Computed values

MgNiTi₂O₆ in No. 146, at 2.5 GPa | PBEsol | net magnetic moment 0.20 μB per atom
Y₆CoBr₁₀ in No. 2, [100] axis strained uniaxially by -1% | PBE (remark: doubtful: the cells may differ in a second way, such as a distortion that only some of them made, so their differences needn't come from the stated change) | net magnetic moment 0.04 μB per atom